A neutral O vacancy (next to 2 Co, 1 Fe and 1 Ni) in CoFeNiO4 (space group Imma) (28-atom cell, from the pure elements) was studied in PBEsol (remark: doubtful), where its formation enthalpy equals 3.53 eV.
Within r2SCAN+D3(BJ)-ATM, a (100)-oriented Be3ZnO4 surface (space group I-42m) (d_slab = 8.0 Å) is found to have an E_vac − E_CBM of 6.13 eV.
V_Hf^{0} in HfCoAl5 (space group P4/mmm) (supercell size: 28 atoms, reference: pure elements) was studied in HSE06 (remark: doubtful: it includes the strain energy of another functional's geometry), where its formation enthalpy equals 1.76 eV.
AgSO3 (space group C2/m) was studied in HSE06+D3(BJ), where its theoretical electronic band gap equals 0.00 eV.
Within r²SCAN, an atomically thin sheet of SiP2 is found to have an E_vac − E_CBM of 4.18 eV.
Pd_Rh (next to 3 Ir and 9 Rh) in IrRh4 (space group R-3m) (sublattice concentration 1/28) was studied in PET-OMat-S (machine-learned potential), where its energy of substitution equals 0.33 eV.
Within r²SCAN, Br_Se in Cs2Cd2OSe2 (space group C2/m) (sublattice concentration 1/8) is found to have a lattice parameter along the a axis of 13.51 angstrom, a unit cell dimension b of 4.457 angstrom, a c lattice constant of 8.341 angstrom, an average of the 3 shortest interatomic distances from the doping site of 3.060 angstrom and a relative change in volume per atom of 2.893 %.
a (010)-oriented InAlSe2 surface (space group Cc) (d_slab = 4.3 Å) was studied in BEEF-vdW, where its E_vac − E_VBM equals 5.25 eV.